| compound | symmetry | theory | result | experiment |
|---|---|---|---|---|
| alpha-lithium gallate | - | DFT-HSE06 | calculated smallest direct gap 6.15 eV; density ρ 5.13 g/cm³; energy relative to the most stable decomposition products 62 meV per atom | LiGaO2 (Pna21): band gap 5.2 eV; LiGaO2 (orthorhombic, class 2mm, Pna21): density 4.19 g/cm³ |
| 6R-lead iodide | - | DFT-HSE06 | calculated smallest direct gap 2.95 eV | PbI2 (P-3m1): band gap 2.4 eV (approximate) |
| AgBiO₆Ti₂ | R3 | DFT-HSE06 | calculated smallest direct gap 3.91 eV; calculated E_gap with SO coupling 3.55 eV; density ρ 7.07 g/cm³; energy relative to the most stable decomposition products 62 meV per atom | - |
| ordered AgTe₀.₂₅S₁.₇₅ | P1 | DFT-r2SCAN | calculated smallest direct gap 1.50 eV | - |
| NaO₆ReSi | I-4 | DFT-r2SCAN | calculated smallest direct gap 1.42 eV | - |
| Rb2NaScCl6 | Fm-3m | DFT-HSE06 | calculated smallest direct gap 5.54 eV | - |
| potassium hexafluorobismuthate | P4₂/mcm | DFT-r2SCAN | calculated smallest direct gap 3.89 eV | - |
| BaI₃Li | Cmcm | r2SCAN+rVV10 | calculated smallest direct gap 3.81 eV | - |